In5B2P5As2 (space group Imm2, No. 44); SevenNet-0+D3(BJ) (machine-learned potential); lowest optical phonon frequency at Γ (imaginary shown as negative) 10.71 cm^-1
Cr2B (space group I4/mcm), +2% biaxial strain in the (001) plane, other dimensions held; r2SCAN+rVV10; density of electronic states g(E) within roughly 0.2 eV on either side of the Fermi level 0.800 states/eV per atom; energy difference ΔE with respect to the unstrained lattice 16.37 meV per atom; ⟨σ∥⟩ (tension positive) 13.41 GPa
InGa3P4 (space group P3m1, No. 156); r2SCAN+rVV10; cell length a 3.905 angstrom; lattice constant c 12.94 angstrom; volumetric mass density 4.352 g/cm3; average distance from each atom to its closest neighbor 2.376 angstrom; shortest In–neighbor distance in the first coordination shell 2.471 angstrom; maximum first-shell bond length around indium 2.540 angstrom
CsPdO6Br (space group P312, No. 149); DFT (PBEsol); CBM effective mass 1.51 m0
Hf3Si (space group I-4, No. 82); DFT (PBEsol); volume 19 Å3/atom
Ta3Mo5 (space group Imm2, No. 44); PET-OMat-S (machine-learned potential); volume 17 Å3/atom
C14N2H6SeS (space group P1, No. 1), at 4.5 GPa; HSE06+D3(BJ); calculated minimum direct band gap 2.212 eV
Au3PdSn3 (space group R-3, No. 148); PET-OMat-S (machine-learned potential); c44 9.74 GPa; Poisson's ratio νH in the Hill approximation 0.434; longitudinal wave velocity of the polycrystalline aggregate 2.528 km/s; polycrystalline shear wave velocity 0.862 km/s; θD^el 102.0 K